Calculated properties

## gas-phase dissociative electron attachment e⁻ + CH2tBu → tBu⁻ + CH2, parent molecule: neopentyl radical
r²SCAN-D4//ωB97X-D3(BJ) results
remark: not checked against measurements
thermochemical reaction threshold ΔE(0 K): 3.94 eV

## diamond cubic elemental silicon [Fd-3m], Ta(Si), charge 0, spin 1/2, about D2d symmetry, nucleus: Si with 4 Si at 2.35 to 2.36 Å, 3.88 Å from the atom with the most spin, mean of 4 alike
r²SCAN on HSE06 geometries results
remark: the isotropic part lacks core polarization
Si-29 contact hyperfine constant: -1.30 MHz
silicon-29 dipolar hyperfine coupling constant (A∥ − A_iso)/2: 0.08 MHz

## face-centered cubic aluminium, diffusion of the Pt(Al)-V(Al) complex, path: the lowest for long-range travel
DFT (r2SCAN) results
migration barrier: 1.15 eV

## bare Ru(0001), reaction MoO2Cl2 → MoOCl2* + O* at a full inhibitor layer of butanethiol (bound by BuSH → C4H9S* + ½ H2; 5.7 per nm²), less one molecule per cell,, 1.57 nm² cell, gas at 10 Pa
transition-state theory on r²SCAN+rVV10 results
remark: not checked against measurements; from a constrained structure, not a true saddle; the adsorbed precursor is ionized, so this holds only at about one per cell; the inhibitors move aside, over an unknown barrier; the top may be a constrained point on the way into the layer; with estimated vibrations
lg(A/s⁻¹) for the forward reaction of the adsorbed reactant, T = 400 °C: 12.2
log10 of the forward rate constant from the adsorbed state (s⁻¹) at 400 °C: 6.8

## dried amorphous SiO2 surface exposing strained Si sites (free OH density 1.4 nm⁻²), reaction Mo(CO)6 → Mo(CO)5* + CO, surface cell area 1.45 nm², p = 10 Pa
transition-state theory on rev-vdW-DF2//r²SCAN+rVV10 results
remark: this method missed its lab check on sticking probabilities; one patch of a glass that a learned potential made; the slab has a lower form
Arrhenius parameter Ea for the rate constant from the adsorbed state at 250 °C: 1.29 eV
log10 of the forward rate constant from the adsorbed state (s⁻¹) at 250 °C: 1.0
log10 of the rate constant of the reverse reaction in s⁻¹ at 250 °C: 8.3
log10 of the reactive sticking probability at 250 °C: -12.3

## bare, unpassivated (110) RuAl, C atom (in CH3; bonded to 3 H, and to 2 Ru and Al of the surface) of reacted SiMe3(OMe) (split into C3H9OSi (on Al and Ru) and CH3 (on Al and Ru)), surface coverage 1.00 nm⁻²
PBEsol ΔSCF on r²SCAN+rVV10 geometries results
remark: not checked against measurements; other products may be lower
core-level C 1s binding-energy shift (relative to C bonded to 3 H and O in gaseous SiMe3(OMe), after adding the adsorbate-free surface's work function): -3.00 eV

## a Ga vacancy with added H near the interface of amorphous Al2O3 on amorphous InGaZnO4, 2.2 Å into the amorphous InGaZnO4 from interface 1
TASK results
remark: one site in one model; one charge is only metastable; the glass itself may hold the carrier; the passivant doesn't stay bonded at the defect; includes a wider rearrangement of the stack; its depth differs with its charge; the same calculation in HSE06 missed its lab check
defect level (+3/+2) above EV of a-InGaZnO4: -0.86 eV
defect level (+1/0) above EV of a-InGaZnO4: -0.07 eV

## O on Se's site in free-standing monolayer InSe
hybrid DFT (HSE06) results
equilibrium charge state at midgap: 0.00 e
sole thermodynamically stable charge: 0.00 e

## SbBr2 + Br⁻ channel of DEA to gaseous SbBr3
r²SCAN-D4//ωB97X-D3(BJ) results
remark: not checked against measurements
thermochemical reaction threshold ΔE(0 K): -0.53 eV

## fluorinated MgO (111) facet (13.1 bridging F/nm² before exchange) that has lost 4.4 O/nm² and gained 2 F for every O lost, reaction O(surface) + F2(g) → 2 F(surface) + 1/2 O2(g), cell area 0.92 nm²
HSE06//r²SCAN+rVV10 results
remark: not checked against measurements; a rebuilt layer, which a real surface needn't reach
mean reaction energy between zero coverage and this coverage: -4.73 eV

## amorphous oxide with a metal composition of In:Ga:Zn = 1:1:4, Zn atom (bonded to 4 O; 3.45 Å from the defect) at an O vacancy (charge 0; the missing O was bonded to 1 In, 1 Ga and 1 Zn; nearest metals In at 1.1 Å, Zn at 1.8 Å, Ga at 2.9 Å, Zn at 3.1 Å and Zn at 3.3 Å)
LAK on r²SCAN geometries results
remark: such values missed their lab check; a learned potential made the glass
⁶⁷Zn NMR quadrupolar coupling parameter C_Q: 26.7 MHz

## gaseous GeCl2(NEt2), name: dichloro(diethylamido)germanium
binary-encounter-Bethe (BEB) theory on Hartree-Fock orbitals with an ωB97M-V threshold results
remark: not checked against measurements; its ionization threshold is unsure
70 eV total electron ionisation (EI) cross-section: 21.4 Å²
100 eV total electron ionisation (EI) cross-section: 20.8 Å²
200 eV total electron ionisation (EI) cross-section: 16.3 Å²
500 eV total electron ionisation (EI) cross-section: 9.46 Å²
1000 eV total electron ionisation (EI) cross-section: 5.70 Å²

## amorphous In-Ga oxide (In:Ga = 1:2), In atom (neighbours O at 2.12, 2.15, 2.19, 2.24 and 2.51 Å; nearest metal Ga at 2.97 Å; 3.71 Å from the defect) at an O vacancy (charge +1; the missing O was bonded to 1 In and 2 Ga; nearest metals Ga at 1.7 Å, In at 1.9 Å, Ga at 2.3 Å, In at 2.7 Å and Ga at 3.5 Å)
HSE06 on r²SCAN geometries results
remark: not checked against measurements; a learned potential made the glass; this method's Ga and In couplings were 30 to 70% too small in two measured radicals; the isotropic part lacks core polarization; this form is never the stable one in HSE06
¹¹⁵In isotropic hyperfine coupling constant: 862 MHz
principal ¹¹⁵In hyperfine coupling constant of least magnitude: 837 MHz
intermediate-magnitude principal value of the ¹¹⁵In hyperfine tensor: 839 MHz
¹¹⁵In hyperfine interaction along the principal axis of strongest coupling: 911 MHz

## InGaZnO4 [P2/m], Au on Ga's site, with its cations ordered, net spin 0 μB at charge 0 and 1 μB at charge -1
HISS results
remark: such values missed their lab check
full width at half maximum of the emission band at 0 K for hole capture at charge -1: 0.44 eV

## amorphous HfO2 with 6.7×10¹⁴ OH/cm², reaction PH2(tBu) → PH(tBu)* + H* (PH2(tBu) = (tert-butyl)phosphine), surface cell area 1.19 nm², p = 10 Pa
transition-state theory on rev-vdW-DF2//r²SCAN+rVV10 results
remark: this method missed its lab check on sticking probabilities; from a constrained structure, not a true saddle; one patch of a glass that a learned potential made; other bonds change too; the product can fall back, so it assumes a further step that takes 1 s; with estimated vibrations
log10 of net reaction events per site per second at 150 °C, disregarding competing reactions: -24.8
log10 of net reaction events per site per second at 250 °C, disregarding competing reactions: -22.7
log10 of net reaction events per site per second at 350 °C, disregarding competing reactions: -21.3
log10 of net reaction events per site per second at 450 °C, disregarding competing reactions: -20.2

## intralayer interstitial Hf in free-standing monolayer HfSe2 (1T phase)
rev-vdW-DF2 results
remark: depends on the cell's size; the same atoms are lower as another defect; not checked against measurements
formation enthalpy of the neutral defect relative to hcp Hf: 1.64 eV
zero-charge formation energy in Hf-rich growth conditions: 1.64 eV
zero-charge formation energy in Se-rich growth conditions: 5.47 eV